First-principles data

We ran PBEsol+DMFT on Ti₂VSe₆ (C2/m) (lattice fixed to that of Mo₂VSe₆) and found that its max. long-lived d moment (PM state) is 0.765 μ_B, its largest unscreened (instantaneous) d-shell local moment is 1.953 μ_B and its m*/m_band is 1.450.
When BaSrHfS₄ (Cmmm) ((001)-plane biaxial strain: +1%, cell clamped out of plane) is calculated with vdW-DF3-opt2 (remark: doubtful), the conduction-band effective mass is 0.26 m0.
We ran PBEsol+DMFT on RuCoNi₂Al₄ (Amm2) and found that its max. long-lived d moment (PM state) is 0.279 μ_B, its largest unscreened (instantaneous) d-shell local moment is 1.342 μ_B and its m*/m_band is 1.344.
We ran DFT-PBEsol on Rb₂PtC₆N₆ (P3̄1m) (lattice fixed to that of K₂PtC₆N₆) (remark: doubtful) and found that its reciprocal of the direction-averaged inverse hole effective mass is 3.854 m0.
When Mn₃N (P6₃22) is calculated with HLE17, the magnetic moment is 2.50 μ_B/atom.
We ran DSH on BeHg₃S₄ (P4̄3m) (external pressure of 1 GPa) and found that its theoretical lowest direct band-gap energy E_dir is 1.617 eV and its median of the optical transition energies is 5.719 eV.
We ran GW (G₀W₀@PBE) on TiSi (Cmmm) (+1.5% uniaxial strain along [001], other dimensions held) and found that its near-Fermi-level density of states (DOS, window half-width ≈ 0.2 eV) is 0.528 states/eV per atom and its average band velocity magnitude at E_F is 4.709 10⁵ m/s.
When AgCd2GaO4 (C2) is calculated with DFT-PBEsol, the R at 589 nm is 14.46 %, the refractive index at a wavelength of 589 nm is 2.064, the extinction coefficient κ (λ = 589 nm) is 0.514, the refractive index at a wavelength of 193 nm is 1.943 and the extinction coefficient κ (λ = 193 nm) is 0.782.